DFT results

* amorphous HfO2 with 6.7 F per nm², reaction Hf* + 4 F* + 3 HBr(g) → Hf vacancy + HfFBr3(g) + 3 HF(g) at a top Hf atom (originally bonded to 5 F and 1 O), 1.19 nm² cell: ωB97M-V//r²SCAN+rVV10 (remark: r2SCAN+rVV10 missed its lab check on which materials etch; one patch of a glass that a learned potential made; the surface is metastable, as it has a lower form) total reaction energy per atom removed 5.06 eV
* (10-14) surface of NiCl2 with one extra NiCl2 unit, reaction Ni* + 2 Cl* + 2 CO(g) → NiCl2(CO)2(g) at the added Ni atom (originally bonded to 4 Cl), 1.44 nm² supercell: ωB97M-V//r²SCAN+rVV10 (remark: not checked against measurements) total reaction energy per atom removed 0.37 eV
* ScF3(100) at its fivefold site, reaction Sc* + 3 F* + 2 NH3(g) → Sc vacancy + ScF3(NH3)2(g) at a top Sc atom (originally bonded to 5 F), 1.62 nm² supercell: ωB97M-V//r²SCAN+rVV10 (remark: not checked against measurements; the vacancy's form may be peculiar to r2SCAN+rVV10) total reaction energy per atom removed 2.90 eV
* MgCl2(10-14), reaction Mg* + 2 Cl* + 2 CH3OH(g) → Mg vacancy + Mg(OCH3)2(g) + 2 HCl(g) at a top Mg atom (originally bonded to 5 Cl), 1.56 nm² cell: r²SCAN+rVV10 (remark: this method missed its lab check on which materials etch) total reaction energy per atom removed 5.15 eV
* bare bixbyite In2O3(111) surface, reaction In* + 3 HCl(g) + THF(g) → In vacancy holding 3 H + InCl3(THF)(g) at a top In atom (originally bonded to 5 O), 1.78 nm² supercell: rev-vdW-DF2//r²SCAN+rVV10 (remark: not checked against measurements; the last uptake includes an O atom's return to its site) total reaction energy per atom removed -2.28 eV
* (110) facet of NiF2, reaction Ni* + 2 F* + 2 Sn(acac)2(g) → Ni vacancy + Ni(acac)2(g) + 2 SnF(acac)(g) at a top Ni atom (originally bonded to 5 F), 1.20 nm² supercell: r²SCAN+rVV10 (remark: this method missed its lab check on which materials etch; another spin state is close in energy) total reaction energy per atom removed 3.32 eV
* (001) facet of SnF4, reaction Sn* + 4 F* + 3 Hhfac(g) → Sn vacancy + SnF(hfac)3(g) + 3 HF(g) at a top Sn atom (originally bonded to 6 F), 1.65 nm² supercell: ωB97M-V//r²SCAN+rVV10 (remark: r2SCAN+rVV10 missed its lab check on which materials etch) total reaction energy per atom removed 3.76 eV
* bulk LiF in Fm-3m, etch reaction LiF(s) + Hhfac(g) → Li(hfac)(g) + HF(g): ωB97M-V//r²SCAN+rVV10 (remark: only r2SCAN+rVV10 has a lab check's verdict) total reaction energy per atom removed 1.82 eV
* β-ZrF4(-111) slab, reaction Zr* + 4 F* + NH3(g) → Zr vacancy + ZrF4(NH3)(g) at a top Zr atom (originally bonded to 6 F), 1.80 nm² supercell: RPBE//r²SCAN+rVV10 (remark: not checked against measurements) total reaction energy per atom removed -0.16 eV
* amorphous AlOF, reaction Al* + 3 F* + 3 SiH4(g) → Al vacancy + AlH3(g) + 3 SiH3F(g) at a top Al atom (originally bonded to 4 F and 2 O), rebuilt surface, 1.39 nm² simulation cell: rev-vdW-DF2//r²SCAN+rVV10 (remark: r2SCAN+rVV10 missed its lab check on which materials etch; one site of one small amorphous model) total reaction energy per atom removed 6.48 eV
* (111) facet of SrF2, reaction Sr* + 2 F* + pyridine(g) → Sr vacancy + SrF2(py)(g) (py = pyridine) at a top Sr atom (originally bonded to 7 F), 1.29 nm² supercell: HSE06-D3(BJ)//r²SCAN+rVV10 (remark: not checked against measurements) total reaction energy per atom removed 5.69 eV
* bulk solid AlF3 in R-3c, etch reaction AlF3(s) + 2 NH3(g) → AlF3(NH3)2(g): RPBE//r²SCAN+rVV10 (remark: only r2SCAN+rVV10 has a lab check's verdict) total reaction energy per atom removed -0.30 eV
* F-terminated wurtzite ZnO(10-10) with 11.9 F/nm², reaction Zn* + 2 F* + 2 H(Me2amd)(g) → Zn vacancy + Zn(Me2amd)2(g) + 2 HF(g) (Me2amd = N,N'-dimethylacetamidinate) at a top Zn atom (originally bonded to 4 F and 1 O), 1.34 nm² supercell: RPBE//r²SCAN+rVV10 (remark: r2SCAN+rVV10 missed its lab check on which materials etch; the surface is metastable, as it has a lower form) total reaction energy per atom removed 1.74 eV
* bulk solid YF3 in Pnma, etch reaction YF3(s) + 3 H2(g) → YH3(g) + 3 HF(g): rev-vdW-DF2//r²SCAN+rVV10 (remark: only r2SCAN+rVV10 has a lab check's verdict) total reaction energy per atom removed 11.52 eV
* (110) facet of ZnF2, reaction Zn* + 2 F* + 2 Si(CH3)3(OCH3)(g) → Zn vacancy + Zn(OCH3)2(g) + 2 SiF(CH3)3(g) at a top Zn atom (originally bonded to 5 F), 1.65 nm² supercell: RPBE//r²SCAN+rVV10 (remark: r2SCAN+rVV10 missed its lab check on which materials etch) total reaction energy per atom removed 1.43 eV
* GaF3(01-12) at its fivefold site, reaction Ga* + 3 F* + PMe3(g) → Ga vacancy + GaF3(PMe3)(g) at a top Ga atom (originally bonded to 5 F), 2.01 nm² supercell: RPBE//r²SCAN+rVV10 (remark: not checked against measurements) total reaction energy per atom removed 0.90 eV
* bulk solid HfF4 in C2/c, etch reaction HfF4(s) + 3 Hacac(g) → HfF(acac)3(g) + 3 HF(g): rev-vdW-DF2//r²SCAN+rVV10 (remark: only r2SCAN+rVV10 has a lab check's verdict) total reaction energy per atom removed 1.99 eV
* fluorinated α-Al2O3(0001), θ(F) = 15.3 nm⁻², reaction Al* + 3 F* + PEt3(g) → Al vacancy + AlF3(PEt3)(g) at a top Al atom (originally bonded to 3 O and 3 F), 1.37 nm² supercell: rev-vdW-DF2//r²SCAN+rVV10 (remark: not checked against measurements) total reaction energy per atom removed 2.40 eV
* LaF3(0001), reaction La* + 3 F* + 3 CH3COOH(g) → La vacancy + La(CH3COO)3(g) + 3 HF(g) at a top La atom (originally bonded to 9 F), 1.33 nm² cell: r²SCAN+rVV10 (remark: this method missed its lab check on which materials etch) total reaction energy per atom removed 6.02 eV
* (100) surface of HfF4 with one extra HfF4 unit, reaction Hf* + 4 F* + pyridine(g) → HfF4(py)(g) (py = pyridine) at the added Hf atom (originally bonded to 6 F), 1.52 nm² supercell: HSE06-D3(BJ)//r²SCAN+rVV10 (remark: not checked against measurements) total reaction energy per atom removed 0.57 eV
* bulk solid MgF2 in P42/mnm, etch reaction MgF2(s) + HI(g) → MgFI(g) + HF(g): rev-vdW-DF2//r²SCAN+rVV10 (remark: only r2SCAN+rVV10 has a lab check's verdict) total reaction energy per atom removed 3.63 eV
* (01-12) facet of InF3, reaction In* + 3 F* + pyridine(g) → In vacancy + InF3(py)(g) (py = pyridine) at a top In atom (originally bonded to 6 F), 1.17 nm² supercell: HSE06-D3(BJ)//r²SCAN+rVV10 (remark: not checked against measurements) total reaction energy per atom removed 3.25 eV
* (001) facet of CuCl2, reaction Cu* + 2 Cl* + 2 NH3(g) → Cu vacancy + CuCl2(NH3)2(g) at a top Cu atom (originally bonded to 4 Cl), 1.67 nm² supercell: HSE06-D3(BJ)//r²SCAN+rVV10 (remark: not checked against measurements; a lower magnetic state may exist; its electronic state is in doubt) total reaction energy per atom removed 1.34 eV
* F-terminated β-Ga2O3(010) (11.6 F/nm²), reaction Ga* + 3 F* + Sn(acac)2(g) → Ga vacancy + GaF2(acac)(g) + SnF(acac)(g) at a top Ga atom (originally bonded to 3 F and 2 O), 1.37 nm² supercell: r²SCAN+rVV10 (remark: this method missed its lab check on which materials etch; the surface is metastable, as it has a lower form) total reaction energy per atom removed 3.65 eV
* fluorinated m-ZrO2(-111), F areal density 18.0 × 10¹⁴ cm⁻², reaction Zr* + 4 F* + 4 Hacac(g) → Zr vacancy + Zr(acac)4(g) + 4 HF(g) at a top Zr atom (originally bonded to already come out onto the surface, 6.4 Å from its site, and has 6 F), rebuilt surface, 1.33 nm² simulation cell: rev-vdW-DF2//r²SCAN+rVV10 (remark: r2SCAN+rVV10 missed its lab check on which materials etch; the surface has many rebuilt forms, and lower ones may exist; the surface is metastable, as it has a lower form) total reaction energy per atom removed 2.45 eV
* rutile SnO2(110) fluorinated to a coverage of 9.3 F atoms/nm², reaction Sn* + 4 F* + 3 SiCl4(g) → Sn vacancy + SnFCl3(g) + 3 SiFCl3(g) at a top Sn atom (originally bonded to 5 O and 1 F), 1.29 nm² supercell: rev-vdW-DF2//r²SCAN+rVV10 (remark: r2SCAN+rVV10 missed its lab check on which materials etch; sensitive to the slab's thickness) total reaction energy per atom removed 2.11 eV
* bulk solid Y2O3 in Ia-3, etch reaction 1/2 Y2O3(s) + 3 Hhfac(g) → Y(hfac)3(g) + 1.5 H2O(g): RPBE//r²SCAN+rVV10 (remark: only r2SCAN+rVV10 has a lab check's verdict) total reaction energy per atom removed -1.07 eV